First-principles data

| Formula | Symmetry | Case | Functional | Result | experiment |
|---|---|---|---|---|---|
| Cd4ZnHgSe6 | Cm, No. 8 | - | r²SCAN | density 5.908 g/cm³; mean distance to the nearest neighbour 2.587 Å; lattice constant a 22.28 Å; lattice constant b 4.279 Å; lattice constant c 7.434 Å; β of the conventional cell 109.4 ° | - |
| Sc2GeS4 | R-3m, No. 166 | - | r2SCAN+D3(BJ) | density 3.047 g/cm³; mean distance to the nearest neighbour 2.432 Å; lattice constant a 3.558 Å; lattice constant c 43.36 Å; mean distance from the S site to its 3 nearest neighbours 2.435 Å | - |
| Ta3AuZn2 | P4/mmm, No. 123 | - | r²SCAN | density 14.86 g/cm³; mean distance to the nearest neighbour 2.796 Å; lattice constant a 2.845 Å; lattice constant c 12.02 Å; mean distance from the Au site to its 12 nearest neighbours 2.904 Å | - |
| TiB2 | I41/amd, No. 141 | - | r²SCAN | density 4.550 g/cm³; mean distance to the nearest neighbour 1.945 Å; lattice constant a 3.106 Å; lattice constant c 10.52 Å; mean distance from the Ti site to its 12 nearest neighbours 2.357 Å | TiB2 (P6/mmm): density = 4.45 g/cm³ (ceramic) |
| fluorite-type CoSi2 | Fm-3m, No. 225 | +2% biaxial strain in the (110) plane | r²SCAN | density 4.988 g/cm³; mean distance to the nearest neighbour 2.308 Å; shortest distance from Si to its first shell of neighbours 2.308 Å; longest distance from Si to its first shell of neighbours 2.328 Å; strain normal to the (110) plane -1.869 % | unstrained CoSi2 (fluorite, Fm-3m): density = 4.94 g/cm³ (pycnometry) |
| BaAs2Sb | C2/m | - | r²SCAN | density 5.465 g/cm³; mean distance to the nearest neighbour 2.705 Å; lattice constant a 12.59 Å; lattice constant b 8.259 Å; lattice constant c 5.186 Å; β of the conventional cell 112.8 ° | - |
| BaAlGaO4 | Cc, No. 9 | - | r²SCAN | density 4.620 g/cm³; mean distance to the nearest neighbour 1.901 Å; lattice constant a 5.244 Å; lattice constant b 9.233 Å; lattice constant c 8.851 Å; β of the conventional cell 90.06 ° | - |
| HfSnS2Se2 | C2/m, No. 12 | - | r2SCAN+rVV10 | density 5.821 g/cm³; mean distance to the nearest neighbour 2.603 Å; lattice constant a 13.76 Å; lattice constant b 3.706 Å; lattice constant c 6.536 Å; β of the conventional cell 117.2 ° | - |
| TlAlNP | Pmc21, No. 26 | - | r²SCAN | density 6.309 g/cm³; mean distance to the nearest neighbour 2.117 Å; lattice constant a 3.816 Å; lattice constant b 6.446 Å; lattice constant c 5.914 Å; mean distance from the Tl site to its 2 nearest neighbours 2.345 Å | - |
| L12 TaRh3 | - | -2.4% uniaxial strain along [110] | r²SCAN | density 14.27 g/cm³; mean distance to the nearest neighbour 2.667 Å; shortest distance from Rh to its first shell of neighbours 2.667 Å; longest distance from Rh to its first shell of neighbours 2.737 Å; mean transverse strain 0.589 % | - |
| HfZrCSe | P-6m2, No. 187 | - | r²SCAN | density 9.254 g/cm³; mean distance to the nearest neighbour 2.431 Å; lattice constant a 3.458 Å; lattice constant c 12.50 Å; mean distance from the Se site to its 6 nearest neighbours 2.782 Å | - |
| Mg2Ge2PBiAs2 | C2, No. 5 | - | r²SCAN | density 4.661 g/cm³; mean distance to the nearest neighbour 2.463 Å; lattice constant a 12.66 Å; lattice constant b 6.029 Å; lattice constant c 6.128 Å; β of the conventional cell 117.3 ° | - |